First-principles data

| crystal | symmetry | functional | ε′(633 nm) | imaginary part of the relative permittivity at 633 nm |
|---|---|---|---|---|
| Li$_4$Sr$_2$PbSn intermetallic | Pmm2 | r2SCAN meta-GGA | 9.7 | 31 |